Calculations on the point defect C_B in B1 La1 Mn2 Si2 [P4/mmm] (1 out of 4) with HSE06 yield a mean density of states in a window of roughly ±0.4 eV centred on E_F of 0.255 states/eV per atom. Calculations on the point defect Fe_Co (3-fold site) in Co-Ag-Al compound Co₂AgAl₄ [R3m] (1 out of 8) with GGA-PBEsol yield a mean density of states in a window of roughly ±0.4 eV centred on E_F of 0.659 states/eV per atom, a spin polarization ratio near the Fermi energy of -28.20 %, a M_tot per cell of 6.97 μB and a maximum local spin moment of 2.519 μB. With HSE06, we obtain for the Mo-W-Ir-Ni compound Mo₅WIr₄Ni₂ [Cm] a mean density of states in a window of roughly ±0.4 eV centred on E_F of 0.632 states/eV per atom. With GGA-PBEsol, we obtain for the neutral point defect V_Pd (site 5 of 5) in Pd₁₂In₃Sb (palladium indium antimonide) [P4/mmm] (32-atom supercell) a mean density of states in a window of roughly ±0.4 eV centred on E_F of 0.618 states/eV per atom. With LDA, we obtain for the neutral point defect Zr_V in Zr-V-Al compound Zr₂VAl₃ [R3̄m] (24-atom supercell) a mean density of states in a window of roughly ±0.4 eV centred on E_F of 0.851 states/eV per atom. Calculations on Hf2TaS5Te [P3m1] with vdW-DF3-opt1 yield a mean density of states in a window of roughly ±0.4 eV centred on E_F of 0.350 states/eV per atom. With rMS-RPBEl, we obtain for the neutral point defect V_Mo in Zr₂WMoC₄ (zirconium tungsten molybdenum carbide) [P2/m] (32-atom supercell) a mean density of states in a window of roughly ±0.4 eV centred on E_F of 0.310 states/eV per atom. With r²SCAN, we obtain for the Mg-Pt-Ga compound MgPt₂Ga [Fmmm] a mean density of states in a window of roughly ±0.4 eV centred on E_F of 0.226 states/eV per atom. Calculations on a neutral Ga vacancy (5-fold site) in Ba2MgGa3Al4 [P-4m2] (30-atom cell) with TASK yield a mean density of states in a window of roughly ±0.4 eV centred on E_F of 0.296 states/eV per atom. With HISS, we obtain for the Y-Co-Ir-Pd compound Y₈CoIr₃Pd₂ [Pm] a mean density of states in a window of roughly ±0.4 eV centred on E_F of 0.416 states/eV per atom and a mixing enthalpy with respect to R3̄m Y₄Ir₂Pd and R3̄m Y₄Co₂Pd of 1.794 meV/atom. With r²SCAN, we obtain for the point defect Mg_Nb (5-fold site) in gamma-Nb₄N₃ (5% Mg doping) a mean density of states in a window of roughly ±0.4 eV centred on E_F of 0.386 states/eV per atom. With TM, we obtain for TaNb₄VC₃ (tantalum niobium vanadium carbide) [P1] a mean density of states in a window of roughly ±0.4 eV centred on E_F of 0.457 states/eV per atom. Calculations on the neutral point defect V_Pd (13-fold site) in Y₂Pd₆B (yttrium palladium boride) [P4/mmm] (36-atom supercell) with r2SCAN+SOC yield a mean density of states in a window of roughly ±0.4 eV centred on E_F of 0.338 states/eV per atom. Calculations on the point defect Y_La (next to 4 Ag, 6 La and 4 Mg) in Mg-La-Ag compound Mg₂La₃Ag [C2/m] (1 out of 12) with r2SCAN+SOC yield a mean density of states in a window of roughly ±0.4 eV centred on E_F of 0.960 states/eV per atom. With HSE06, we obtain for the neutral point defect Ge_Ga in Rh₅Ga₂Ge (rhodium gallium germanide) [Pbam] (32-atom supercell) a mean density of states in a window of roughly ±0.4 eV centred on E_F of 0.377 states/eV per atom. Calculations on the neutral point defect Cᵢ in Mg-Sc-Pt compound Mg₈ScPt₆ [R3̄] (30-atom supercell) with MS-B86bl yield a mean density of states in a window of roughly ±0.4 eV centred on E_F of 0.381 states/eV per atom. With r2SCAN+rVV10, we obtain for Mn8InCo15Si8 [F-43m] a mean density of states in a window of roughly ±0.4 eV centred on E_F of 0.290 states/eV per atom, a spin polarization ratio near the Fermi energy of 44.81 % and a maximum local spin moment of 3.325 μB. With GGA-PBEsol, we obtain for Al substituting for Ni (13-fold site) in Fe3Co4Pt3Ni2 [Pm] (1 in 6) a mean density of states in a window of roughly ±0.4 eV centred on E_F of 1.019 states/eV per atom, a spin polarization ratio near the Fermi energy of -40.55 %, a M_tot per cell of 50.03 μB and a maximum local spin moment of 2.780 μB. Calculations on the neutral point defect Vac_C in C1 Si1 Ti1 V1 [Pmm2] (32-atom supercell) with v2-sregTM yield a mean density of states in a window of roughly ±0.4 eV centred on E_F of 0.681 states/eV per atom. With r2SCAN+SOC, we obtain for Sn substituting for V in V3Cr4 [R-3] (1 in 12) a mean density of states in a window of roughly ±0.4 eV centred on E_F of 0.885 states/eV per atom. With GGA-PBEsol, we obtain for the neutral point defect V_Ta (9-fold site) in Ta₂Si (tantalum silicide) [Pnma] (24-atom supercell) a mean density of states in a window of roughly ±0.4 eV centred on E_F of 0.395 states/eV per atom. Calculations on the Pd-Ag compound Pd₃Ag [Cmmm] with r²SCAN yield a mean density of states in a window of roughly ±0.4 eV centred on E_F of 1.023 states/eV per atom. Calculations on Ta substituting for Zr in Zr2Fe2In [P4/mbm] (1 in 12) with HSE12s yield a mean density of states in a window of roughly ±0.4 eV centred on E_F of 0.415 states/eV per atom, a spin polarization ratio near the Fermi energy of 5.14 %, a M_tot per cell of 30.55 μB and a maximum local spin moment of 3.386 μB. Calculations on the Sc-Cd-Ag compound Sc₈CdAg₃ [C2/m] with GGA-PBEsol yield a mean density of states in a window of roughly ±0.4 eV centred on E_F of 1.471 states/eV per atom and a mixing enthalpy with respect to I4/mmm Sc₂Cd and I4/mmm Sc₂Ag of 9.343 meV/atom.